First-principles data

formula	symmetry	case	method	remark	result
NbN/GaN/NbN stack in short circuit ((0001)-oriented wurtzite film, N-terminated (111) electrodes)	-	8 cation planes thick, rock-salt NbN strained to fit the film, abrupt single-domain model, planes counted from the interface that the polarization points away from	r2SCAN+rVV10	not checked against measurements	mean cation Bader charge in cation plane 1 1.60 e; mean cation Bader charge in cation plane 2 1.62 e; mean cation Bader charge in cation plane 3 1.62 e; mean cation Bader charge in cation plane 4 1.62 e; mean cation Bader charge in cation plane 5 1.62 e; mean cation Bader charge in cation plane 6 1.62 e
Ru(CH3CH)Cp(CO)2 adsorbed on Ru(0001)	-	-	rev-vdW-DF2	some starts fell apart, so it may be short-lived	longest C-H bond length within the adsorbate 1.17 Å; longest C-O bond length within the adsorbate 1.27 Å
Al in place of one Co atom 2.1 Å below the Al/Co-terminated CoAl(110) surface	-	-	r2SCAN+rVV10 on rescaled rev-vdW-DF2 geometries	the same calculation in rev-vdW-DF2 missed its lab check on pure metals; the slab may have a lower magnetic state	substitution energy (Al taken from solid Al, Co returned to ferromagnetic solid Co) 0.86 eV; segregation energy (from the like site 4.1 Å deep, negative if this site is favored) -0.88 eV
dissociation of adsorbed CH₃CHCH into CH₃CCH* and H* on Si-terminated TaSi₂(101̄2)	-	-	rev-vdW-DF2	this method missed its lab check	activation barrier from the adsorbed reactant 0.65 eV
MoSi₂	I4/mmm, No. 139	Ag diffusing by the vacancy mechanism, on Mo's site, paired with a vacancy of Mo	optB86b-vdW on r2SCAN geometries	not checked against measurements; an upper bound; activation energies built on it missed their lab check	migration barrier (within the (001) plane) 6.05 eV; upper bound on the migration barrier (in all three dimensions) 7.14 eV
single Ru interstitial in a-C:H with 36% H content	-	charge 0, mean over cells	DFT-r2SCAN	not checked against measurements; the glass is a bond-switching model; a saddle is unconfirmed	barrier to migrate 10 Å from its lowest site 3.59 eV
β-Si₃N₄(0001) surface with OH and NH densities of 6.0 and 6.0 nm⁻², respectively	-	acetylacetone (enol) adsorbed, 1.50 nm² cell, gas at 10 Pa	transition-state theory on r2SCAN+rVV10	not checked against measurements; the slab has a lower form	log10 of the equilibrium fractional coverage by the intact molecule, ignoring reactions (250 °C) -6.2
AlH* on Al-terminated Al₃Ta(110)	-	-	r2SCAN+rVV10//rev-vdW-DF2	the same calculation in rev-vdW-DF2 missed its lab check	formation energy (against Al(s) and H2(g)) 0.55 eV
reaction Ti(CH3NCH2)(N(CH3)2)* → Ti(N(CH3)2)* + CH3NCH2* on Si/Ti-terminated C54-TiSi2(131) (axes a < b < c)	-	-	rev-vdW-DF2	the barrier may be too low, as DFT didn't follow the whole path	Ti-N distance in the transition state (breaking bond) 2.77 Å; magnitude of the transition state's imaginary frequency (rigid slab) 80 cm-1; net Bader charge on the adsorbate in the transition state -0.38 e; zero-point correction to the forward barrier -0.05 eV
a free-standing (110) film of 3 cation layers cut from rock salt (Fm-3m) MgO	-	bare	r2SCAN on r2SCAN+rVV10 geometries	not checked against measurements	surface energy (mean of both faces) 2.65 J/m2; energy relative to the bulk rock salt (Fm-3m) phase 1364.8 meV per cation; magnitude of the difference between its faces' vacuum levels 0.00 eV
amorphous SiO₂ surface with an OH density of 4.1 nm⁻²	-	MoF6 adsorbed on a full inhibitor layer of ethanol (bound by EtOH + OH* → C2H5O* + H2O; 3.4 per nm²), 1.45 nm² cell	HSE06-D3(BJ)//r2SCAN+rVV10	not checked against measurements; one patch of a glass that a learned potential made; the slab has a lower form	molecular adsorption energy (negative if bound) -0.41 eV
hydroxylated m-HfO₂(1̄11) with terminal and bridging OH coverages of 2.3 and 2.3 nm⁻²	-	C atom (in C6H15HfN2; bonded to 3 H and C; C-C 1.53 Å) of the adsorbed product of the step O-Hf(NEtMe)3* → O-Hf(NEtMe)(NMeCHMe)* + HNEtMe (earlier: Hf(NEtMe)4 binds at O-H and loses NEtMe as HNEtMe), coverage 0.76 per nm²	PBEsol ΔSCF on r2SCAN+rVV10 geometries	not checked against measurements; the product may have lower forms	core-level C 1s binding-energy shift (relative to C bonded to 3 H and C in gaseous Hf(NEtMe)4) 0.27 eV
In-Ga-Zn oxide (amorphous, 1:2:1 metal atomic ratio)	-	O atom (bonded to 1 In and 2 Ga; to 1 In and 3 Ga without the defect; 3.98 Å from the defect) at an O vacancy holding one H (charge +1; as H on metal; the missing O was bonded to 1 In and 2 Ga; nearest metals Ga at 1.8 Å, In at 1.9 Å, Ga at 2.2 Å, Ga at 3.6 Å and Ga at 3.7 Å)	DFT-r2SCAN	such values missed their lab check; a learned potential made the glass; includes a lasting rearrangement of the glass	quadrupole coupling C_Q of ¹⁷O 5.03 MHz; field-gradient asymmetry η 0.29
Si(100)-(2×1) with every dimer capped by one NH₂ and one H, the NH₂ groups aligned on one side of the row	-	O atom (in C2H4O2; bonded to H and C) of reacted acetic acid (inserted into a surface Si-Si bond), coverage 0.85 per nm²	r2SCAN ΔSCF on r2SCAN+rVV10 geometries	other products may be lower	core-level O 1s binding energy (from the vacuum level of the adsorbate-free surface, calibrated to one measured line) 536.87 eV
gaseous SiH3(hfac)⁺	-	doublet, in loosely held pieces, cation of: (hexafluoroacetylacetonato)silane	ωB97X-D3(BJ)	-	Hirshfeld charge on the Si atom 0.60 e; Hirshfeld spin population on the Si atom 0.07
the second transition state in the aqueous cleavage of the In-As bond of InCl2(H2O)-AsH2 (a cluster model of InAs) by water	-	3 further explicit waters, in pure water, hydrolysis; at this point: In-As breaks	B3LYP-D4/C-PCM	-	In-As distance (bond to the leaving group) 3.637 Å; magnitude of the imaginary frequency 64 cm-1
bare TiN(100)	-	reaction MoO2Cl2 → MoO2Cl* + Cl* at a full inhibitor layer of benzenethiol (bound by PhSH → C6H5S* + ½ H2; 2.8 per nm²), 1.78 nm² cell, gas at 10 Pa	transition-state theory on rev-vdW-DF2//r2SCAN+rVV10	not checked against measurements; from a constrained structure, not a true saddle; the inhibitors move aside, over an unknown barrier; with estimated vibrations	log10 of the reverse rate constant in s⁻¹ (400 °C) 11.0; log10 of the forward rate per site in s⁻¹, ignoring the reverse reaction (400 °C) 4.2
CH₂CCH₂* dissociation to CH₂CCH* + H* at the (211) surface of iridium	-	-	harmonic transition-state theory on rev-vdW-DF2	this method missed its lab check on barriers	log10 of the forward rate constant in s⁻¹ (200 °C) 8.1; log10 of the forward rate constant in s⁻¹ (300 °C) 8.9; log10 of the forward rate constant in s⁻¹ (400 °C) 9.5; log10 of the backward rate constant in s⁻¹ (300 °C, per site at unit coverages) 3.8; log10 of the reaction probability per collision from the gas (300 °C) 0.0
amorphous In₂O₃	-	O atom (bonded to 3 In at 2.10 to 2.13 Å), defect-free, quenched sample 4	LAK on r2SCAN geometries	such values missed their lab check; a learned potential made the glass	quadrupole coupling C_Q of ¹⁷O 4.41 MHz
Si–O bond cleavage in SiF₃-OB(OH)₂ (a borosilicate glass cluster model) by HF in aqueous solution	-	3 further explicit waters, etchant at 1 mol/L, associative path	LC-ωPBE-D3(BJ)/SMD//B3LYP-D4	this method missed its lab check	Gibbs energy of the reactant complex relative to the separated reactants (25 °C) 27.4 kJ/mol; Gibbs energy of the first transition state relative to the separated reactants (Si-F forms and H transfer, 25 °C) 34.1 kJ/mol; Gibbs energy of the first intermediate relative to the separated reactants (adduct, 25 °C) -4.7 kJ/mol; Gibbs energy of the second transition state relative to the separated reactants (Si-O forms and H transfer, 25 °C) 24.5 kJ/mol; Gibbs energy of the second intermediate relative to the separated reactants (adduct, 25 °C) 2.1 kJ/mol; Gibbs energy of the third intermediate relative to the separated reactants (adduct, 25 °C) -8.0 kJ/mol
gas-phase reaction Nb(NtBu)(NEt2)3 + HF → Nb(NtBu)F(NEt2)2 + HNEt2	-	-	r2SCAN-D4//PBE0-D3(BJ)	not checked against measurements; the reactants first form a complex; the barrier from the reactants' complex may be much higher	activation enthalpy at 298 K (one step, from separated reactants) -51.2 kJ/mol
hydroxylated monoclinic ZrO2(-111), with 4.5 bridging OH per nm²	-	reaction MoCl5 → MoCl4* + Cl* at a full inhibitor layer of trimethoxy(propyl)silane (bound by Si(nPr)(OMe)3 + H* → SiC5H13O2* + CH4O; 2.3 per nm²), 1.33 nm² cell	rev-vdW-DF2//r2SCAN+rVV10	not checked against measurements; a higher saddle may lie on the way; from a constrained structure, not a true saddle	transition-state energy (relative to the separated reactants) 2.53 eV; activation barrier (from the adsorbed state) 2.93 eV; shift of the transition-state energy by the inhibitor (inhibited less uninhibited surface, each at its best site) 5.01 eV
macedonite (O₃PbTi)	-	Na incorporated on the Ti sublattice	DFT-r2SCAN	-	Bader charge of the Na atom (defect charge -1) 0.87 e; Bader charge of the Na atom (defect charge -3) 0.86 e
SiCl adsorbed on the Ni/Si-terminated NiSi(111) surface	-	-	rev-vdW-DF2	this method missed its lab check	formation energy (against SiH4(g), HCl(g) and H2(g)) -1.88 eV
reaction of In(CH₃)₃ with HI to form In(CH₃)₂I and CH₄ in the gas phase	-	-	ωB97M-V//ωB97X-D3(BJ)	-	reaction enthalpy at 298 K -182.5 kJ/mol; Gibbs energy of reaction at 100 °C and 1 bar -175.6 kJ/mol; Gibbs energy of reaction at 200 °C and 1 bar -173.6 kJ/mol; Gibbs energy of reaction at 300 °C and 1 bar -171.5 kJ/mol; Gibbs energy of reaction at 400 °C and 1 bar -169.1 kJ/mol
In-Ga-Zn oxide (amorphous, 2:1:3 metal atomic ratio)	-	Zn atom (bonded to 4 O at 1.94 to 2.01 Å), defect-free, quenched sample 2	r2SCAN with semicore states	such values missed their lab check; a learned potential made the glass; the sign means little, as η is near 1	quadrupole coupling C_Q of ⁶⁷Zn 12.5 MHz
tetragonal (P42/nmc) HfO2 with Ge on 18.8% of the cation sites	-	stress-free, one quasi-random Hf26Ge6O64 cell	r2SCAN+rVV10	this method missed its lab check; the tetragonal cell is distorted, and is tetragonal only on average	mean static permittivity (at fixed strain) 26.6; lowest principal static permittivity (at fixed strain) 16.3; middle principal static permittivity (at fixed strain) 26.7; highest principal static permittivity (at fixed strain) 36.7
gaseous NiF(acac)⁻	-	anion of: (acetylacetonato)fluoronickel	ωB97M-V//ωB97X-D3(BJ)	-	ground-state spin multiplicity 2
polar orthorhombic (Pca21) ZrO₂ with B on 6.25% of the cation sites and compensating vacancies on 1.56% of the O sites	-	stress-free, one quasi-random Zr30B2O63 cell	r2SCAN+rVV10	-	mean static permittivity (at fixed strain) 23.7; static permittivity along the long axis a (at fixed strain) 20.5; static permittivity along b (at fixed strain) 24.0; static permittivity along the polar axis c (at fixed strain) 26.6
anatase TiO₂(001) hydroxylated to 4.7 terminal OH groups/nm²	-	surface Ti atom (bonded to 5 O, and to S of the adsorbate; 1.6 Å below the adsorbate-free surface's top heavy atom) beside intact adsorbed EtSH, coverage 0.78 per nm²	r2SCAN+rVV10	the real surface's full reconstruction is left out	shortest bond length Ti-O 1.82 Å; longest bond length Ti-O 1.98 Å; bond length Ti-S (to the adsorbate) 2.73 Å
Cu(111) (clean surface)	-	inhibitor layer of butanoic acid (bound by nPrCOOH → C4H7O2* + ½ H2), 1.48 nm² cell	r2SCAN+rVV10	this method missed its lab check on layers' densities and losses	reaction energy per added molecule (from 0 to 0.7 per nm²) -0.94 eV; reaction energy per added molecule (from 0.7 to 1.3 per nm²) -1.03 eV; reaction energy per added molecule (from 1.3 to 2 per nm²) -0.98 eV; reaction energy per added molecule (from 2 to 2.7 per nm²) -1.12 eV; reaction energy per added molecule (from 2.7 to 3.4 per nm²) -1.04 eV; reaction energy per added molecule (from 3.4 to 4 per nm²) -1.07 eV
CH₂C(CH)CCH(a) → CH₂C(C)CCH(a) + H(a) on the (110) face of CsCl-prototype RuSi terminated by both Ru and Si	-	-	harmonic transition-state theory on optB88-vdW//rev-vdW-DF2	the same calculation in rev-vdW-DF2 missed its lab check on barriers; the surface itself rearranges	log10 of the forward rate constant in s⁻¹ (200 °C) 3.1; log10 of the forward rate constant in s⁻¹ (300 °C) 4.9; log10 of the forward rate constant in s⁻¹ (400 °C) 6.2; log10 of the backward rate constant in s⁻¹ (300 °C, per site at unit coverages) 9.6